{"formula": "PbSiGe2", "sg": "R3m", "case": "germanium-site antimony (next to 1 Pb and 3 Si), 1/14 substitution", "xc": "PBE", "density of states within about 0.4 eV of the Fermi level [states/eV per atom]": 0.214}
{"formula": "In2GaAlO6", "sg": "P-6m2", "case": "Cd substituting for Al, 1 in 4", "xc": "PBEsol", "lattice constant a [Å]": 3.332, "lattice constant c [Å]": 12.05, "mean distance from the doped site to its 5 nearest neighbours [Å]": 2.132, "change in volume per atom [%]": 2.934}
{"formula": "IrTiSi2 (001) surface", "sg": "P21/m", "case": "thickness t = 18.1 Å", "xc": "WC", "remark": "doubtful: it includes the strain energy of another functional's geometry", "surface energy [J/m²]": 2.03}
{"formula": "face-centered cubic aluminum", "measured": "shear modulus 26 GPa (fcc), Young's modulus 68.9 GPa (wire), C11 107 GPa (fcc, single crystal), C12 61.3 GPa (cubic, single crystal, 298 K), C44 28 GPa (single crystal, 300 K)", "xc": "PBEsol", "density of states within about 0.4 eV of the Fermi level [states/eV per atom]": 0.408, "shear modulus (Hill average) [GPa]": 29.74, "Young's modulus (Hill average) [GPa]": 79.54, "elastic constant C11 [GPa]": 112.8, "elastic constant C12 [GPa]": 65.91, "elastic constant C44 [GPa]": 34.84}